Computed values

Task: estimate the PBEsol+SOC result for MgNbOsGa [F-43m].
Answer: calculated largest gap near EF 0.348 eV and calculated HOMO-LUMO energy gap ΔEHL 0.348 eV

Task: estimate the DFT (PBEsol) result for a S atom occupying a Te lattice site in Cu3NbSe3Te [R3m, no. 160] (1 of 4 replaced).
Answer: ΔE_sub -0.7 eV

Task: estimate the hybrid DFT (HSE06) result for hexagonal tungsten mononitride [P-6m2, no. 187].
Answer: D(E) averaged from about 0.4 eV below to about 0.4 eV above EF 0.429 states/eV per atom

Task: estimate the r2SCAN+SOC result for Y2Cu3Al2 [C2/m, no. 12].
Answer: calculated VBM–CBM gap 0.0 eV

Q: What does DFT (r2SCAN) give for a (11-20)-oriented surface of platinum monoboride [P-3m1, no. 164] (slab thickness = 7.7 Å)?
A: The average nearest-neighbor distance ⟨dNN⟩ is 2.007 angstrom, the z_max − z_min of the slab's atomic positions is 6.051 angstrom and the minimum nearest-neighbour distance is 1.893 angstrom.

Task: estimate the vdW-DF2 result for a Fe atom occupying an Ir lattice site in Ca4Ir [Pm-3m, no. 221] (1 of 8 replaced) (remark: doubtful: it includes the strain energy of another functional's geometry).
Answer: ΔE_sub 2.5 eV

Task: estimate the DFT (PBEsol) result for Co2Pt3Mn4 [C2/m, no. 12].
Answer: calculated VBM–CBM gap 0.0 eV

Task: estimate the DFT (r2SCAN) result for a Bi atom occupying a Po lattice site in Cs2PoI6 [Fm-3m, no. 225] (1 of 4 replaced).
Answer: lattice parameter a 11.98 angstrom, mean dopant–neighbour distance over the 6 closest atoms 3.051 angstrom and relative change in volume per atom -0.475 %

Q: What does DFT (PBEsol) give for a neutral Pb antisite on the Se site (next to 2 Pb and 4 Sn) in PbSn4Se5 [C2/m, no. 12] (30-atom cell, μi = μi(pure element))?
A: The ΔEf is 2.2 eV.

Task: estimate the BEEF-vdW result for Pd substituting for Rh (site 2 of 5) in MoFeRh14 [P4/mmm] (1 in 28) (remark: doubtful: it includes the strain energy of another functional's geometry).
Answer: ΔE_sub 0.0 eV

Q: What does DFT (PBEsol) give for the (100) surface of CrRh8 [I4/mmm] (8.0 Å film)?
A: The D(E) averaged from about 0.2 eV below to about 0.2 eV above EF is 1.217 states/eV per atom.

Task: estimate the hybrid DFT (HSE06) result for Te substituting for Br in CsTlBr2 [R-3m] (1 in 14) (remark: doubtful: it includes the strain energy of another functional's geometry).
Answer: ΔE_sub 2.8 eV

Q: What does DFT (PBEsol) give for MgHfAs2 [R3m, no. 160]?
A: The mean atomic volume is 20 Å³/atom.

Task: estimate the hybrid DFT (HSE06) result for a (11-20)-oriented surface of MoCo3Si5 [P3m1, no. 156] (slab thickness = 5.7 Å).
Answer: D(E) averaged from about 0.2 eV below to about 0.2 eV above EF 0.362 states/eV per atom

Task: estimate the DFT (PBEsol) result for a W atom occupying an As lattice site in Ag3AsSe4 [Pmn21, no. 31] (1 of 4 replaced).
Answer: calculated HOMO-LUMO energy gap ΔEHL 0.000 eV

Q: What does hybrid DFT (HSE06) give for Ta5W4Ru [P4/mmm, no. 123]?
A: The calculated VBM–CBM gap is 0.0 eV.